{"formula": "w-aluminum nitride", "case": "complex formed by Ca on the Al site and Ti on the Al site, charge -1, spin 1/2, about Cs symmetry, nucleus: Al with 4 N at 1.86 to 1.90 Å, 3.15 Å from the atom with the most spin, mean of 2 alike", "xc": "hybrid DFT (HSE06)", "quadrupole coupling constant CQ(²⁷Al) [MHz]": 2.33, "EFG asymmetry parameter η": 0.61, "site spin magnetisation (Voronoi-cell integration) [electrons]": 0.005, "s-orbital spin population in the atom's PAW sphere [electrons]": 0.001, "atomic p spin population ρp (PAW sphere) [electrons]": 0.002, "atomic d spin population ρd (PAW sphere) [electrons]": 0.001}
{"formula": "alpha-alumina", "sg": "R-3c", "case": "complex formed by Hf on the Al site and Zr on the Al site, charge +1, spin 1/2, about C3 symmetry, nucleus: Al with 6 O at 1.83 to 2.01 Å, 3.49 Å from the atom with the most spin, mean of 3 alike", "xc": "DD-PBE0 on HSE06 geometries", "quadrupole coupling constant CQ(²⁷Al) [MHz]": -4.06, "site spin magnetisation (Voronoi-cell integration) [electrons]": 0.001}